Calculated properties

monoclinic NiPdAg2O4 [P2/m, monoclinic], -1% biaxial strain in the (001) plane
functional: r2SCAN+rVV10
E(ε) − E(0): 1.409 meV per atom
average in-plane normal stress (+ tensile, − compressive): -1.832 GPa

trigonal Zr3SSe5 [P3m1, trigonal], -1% biaxial strain in the (0001) plane
functional: rVV10
E(ε) − E(0): 2.119 meV per atom
average in-plane normal stress (+ tensile, − compressive): -1.350 GPa

Ag2HgSiSe3Te [Cm], +0.75% biaxial strain in the (001) plane
functional: r²SCAN
E(ε) − E(0): 0.399 meV per atom
average in-plane normal stress (+ tensile, − compressive): 0.312 GPa

tetragonal Al3P2As [I-4m2, tetragonal], +1% biaxial strain in the (001) plane
functional: LDA
E(ε) − E(0): 1.585 meV per atom
average in-plane normal stress (+ tensile, − compressive): 1.194 GPa

trigonal Be2CdZn3Te6 [P3m1, trigonal], +4.5% shear strain between [1-100] and [11-20]
functional: r²SCAN
E(ε) − E(0): 4.704 meV per atom
shear component of the stress tensor: 1.211 GPa

rhombohedral MgCdTe2 [R3m, rhombohedral], -1% uniaxial strain along [0001]
functional: PET-OMAD-S (machine-learned potential)
E(ε) − E(0): 0.425 meV per atom
σ (uniaxial, tension positive): -0.406 GPa

rhombohedral Cd2Zn3S2Te3 [R3m, rhombohedral], +1.6% biaxial strain in the (0001) plane
functional: r²SCAN
E(ε) − E(0): 4.126 meV per atom
average in-plane normal stress (+ tensile, − compressive): 1.479 GPa

scheelite LaNbO4, +3% uniaxial strain along [001], other dimensions held
functional: SOGGA
E(ε) − E(0): 5.348 meV per atom
σ (uniaxial, tension positive): 4.511 GPa

wurtzite BeO [P63mc], +6.75% shear strain between [1-100] and [11-20]
functional: r2SCAN+D3(BJ)-ATM
E(ε) − E(0): 16.41 meV per atom
shear component of the stress tensor: 11.43 GPa

monoclinic MgZnPb2Br8 [C2/m, monoclinic], -4.5% uniaxial strain along [010], other dimensions held
functional: rVV10
E(ε) − E(0): 9.157 meV per atom
σ (uniaxial, tension positive): -2.236 GPa

rhombohedral Zr2PdAl3 [R-3m, rhombohedral], +3% uniaxial strain along [1-100], other dimensions held
functional: PET-OMat-S (machine-learned potential)
E(ε) − E(0): 9.645 meV per atom
σ (uniaxial, tension positive): 5.714 GPa

orthorhombic BeSiN2 [Pna2_1, orthorhombic], +0.8% biaxial strain in the (001) plane
functional: r²SCAN
E(ε) − E(0): 1.990 meV per atom
average in-plane normal stress (+ tensile, − compressive): 4.707 GPa

NiAs-type ScTe [P6_3/mmc, hexagonal], -2% uniaxial strain along [1-100]
functional: r²SCAN
remark: doubtful
E(ε) − E(0): 2.062 meV per atom

rhombohedral WS2, +1.2% uniaxial strain along [1-100]
functional: rev-vdW-DF2
E(ε) − E(0): 1.646 meV per atom
σ (uniaxial, tension positive): 2.641 GPa

hexagonal Cu3Sn [P6_3/mmc, hexagonal], +1.5% shear strain between [1-100] and [11-20]
functional: AM05
E(ε) − E(0): 0.133 meV per atom
shear component of the stress tensor: 0.282 GPa

tetragonal BeAg2GeS4 [I-4, tetragonal], +3.38% shear strain between [110] and [001]
functional: GGA-PBEsol
E(ε) − E(0): 1.858 meV per atom
shear component of the stress tensor: 0.928 GPa

triclinic In5SnSb3Te [P1, triclinic], -2.4% uniaxial strain along [010]
functional: r²SCAN
E(ε) − E(0): 3.248 meV per atom
σ (uniaxial, tension positive): -1.235 GPa

tetragonal Ag2TeI4 [I4/m, tetragonal], -1.6% biaxial strain in the (100) plane
functional: r2SCAN+D3(BJ)-ATM
E(ε) − E(0): 1.950 meV per atom
average in-plane normal stress (+ tensile, − compressive): -0.549 GPa

rhombohedral SnGe3S2Se2 [R3m, rhombohedral], -1.5% biaxial strain in the (0001) plane, other dimensions held
functional: HSE06
remark: doubtful: the k-mesh, or the interpolation on it, may be too coarse
E(ε) − E(0): 4.169 meV per atom

rhombohedral BeZnTe2 [R3m, rhombohedral], +4.5% biaxial strain in the (0001) plane
functional: LDA
E(ε) − E(0): 35.04 meV per atom
average in-plane normal stress (+ tensile, − compressive): 4.851 GPa

orthorhombic YInO3, -0.8% biaxial strain in the (010) plane
functional: r²SCAN
E(ε) − E(0): 1.327 meV per atom
average in-plane normal stress (+ tensile, − compressive): -2.067 GPa

rhombohedral Sb2Te3 [R-3m], +3.6% shear strain between [11-20] and [0001]
functional: rev-vdW-DF2
E(ε) − E(0): 3.883 meV per atom
shear component of the stress tensor: 1.035 GPa

CaPdAlSi2 [I-4m2], +3.6% biaxial strain in the (100) plane
functional: SevenNet-l3i5 (machine-learned potential)
E(ε) − E(0): 20.72 meV per atom
average in-plane normal stress (+ tensile, − compressive): 4.928 GPa

Cd2HgZn3S6 [P3m1], +2% biaxial strain in the (10-10) plane, other dimensions held
functional: PET-MAD-S 1.6+D3(BJ) (machine-learned potential)
E(ε) − E(0): 8.222 meV per atom
average in-plane normal stress (+ tensile, − compressive): 2.864 GPa